{"compound": "Ti2PtPdIn2", "space_group": "P-6m2", "system": "Pb substituting for In (next to 3 Pd, 2 Pt and 6 Ti), 1 in 12", "method": "r²SCAN", "remark": "doubtful", "ΔE_sub [eV]": 0.78}
{"compound": "Pd6NiCu", "space_group": "P4/mmm", "system": "Al substituting for Ni, 1 in 4", "method": "GGA-PBEsol", "ΔE_sub [eV]": -2.81}
{"compound": "MgCu2SiSe4", "space_group": "Pmn21", "system": "Rh substituting for Si, 1 in 4", "method": "r²SCAN", "ΔE_sub [eV]": 1.79}
{"compound": "tetragonal Sr2CaLaIr intermetallic", "space_group": "P4/mmm, No. 123", "system": "Ir-site Mn, 1 in 6", "method": "GGA-PBEsol", "ΔE_sub [eV]": 2.61}
{"compound": "trigonal strontium gold silicide (SrAuSi)", "space_group": "P-3m1, No. 164", "system": "Sr-site Ba, 1 in 18", "method": "MACE-MPA-0 (machine-learned potential)", "ΔE_sub [eV]": 0.24}
{"compound": "monoclinic barium indium oxide (Ba4In2O)", "space_group": "P21/m, No. 11", "system": "O-site S, 1 in 4", "method": "GGA-PBEsol", "ΔE_sub [eV]": 2.12}
{"compound": "monoclinic Mg2Si2P3As", "space_group": "C2, No. 5", "system": "As-site Sb, 1 in 8", "method": "LDA", "remark": "doubtful: it includes the strain energy of another functional's geometry", "ΔE_sub [eV]": 0.79}
{"compound": "orthorhombic LaAuCuGa2 intermetallic", "space_group": "Cmme, No. 67", "system": "Au-site Li, 1 in 6", "method": "MACE-MPA-0 (machine-learned potential)", "ΔE_sub [eV]": 0.36}
{"compound": "Mg2SeI2", "system": "Sb substituting for Se in a sheet, 1 in 7", "method": "vdW-DF2", "remark": "doubtful: it includes the strain energy of another functional's geometry", "ΔE_sub [eV]": 2.94}
{"compound": "monoclinic BaCa2Mg intermetallic", "space_group": "C2/m, No. 12", "system": "Ba-site La, 1 in 8", "method": "MACE-MPA-0 (machine-learned potential)", "ΔE_sub [eV]": 0.05}
{"compound": "yavapaiite-type SrGeP2O8", "space_group": "C2/m, No. 12", "system": "Ge-site Pb, 1 in 4", "method": "r²SCAN+rVV10+SOC", "remark": "doubtful: it includes the strain energy of another functional's geometry", "ΔE_sub [eV]": 3.41}
{"compound": "orthorhombic MoNi5 intermetallic", "space_group": "Cmmm, No. 65", "system": "Ni-site Pt (site 3 of 3), 1 in 30", "method": "r²SCAN", "ΔE_sub [eV]": -0.46}
{"compound": "juangodoyite Na2CuC2O6", "system": "Na-site Ag, 1 in 8", "method": "HSE", "remark": "doubtful: it includes the strain energy of another functional's geometry", "ΔE_sub [eV]": 3.28}
{"compound": "skutterudite iridium triarsenide", "system": "Ir-site Pd, 1 in 8", "method": "PET-OMat-S (machine-learned potential)", "ΔE_sub [eV]": 0.74}
{"compound": "hexagonal PtAg3 intermetallic", "space_group": "P-6m2, No. 187", "system": "Pt-site Ni, 1 in 9", "method": "HSE", "remark": "doubtful: it includes the strain energy of another functional's geometry", "ΔE_sub [eV]": 0.98}
{"compound": "hcp elemental silver", "system": "substitutional Nb impurity, 1 in 36", "method": "mBEEF", "remark": "doubtful: it includes the strain energy of another functional's geometry", "ΔE_sub [eV]": 1.96}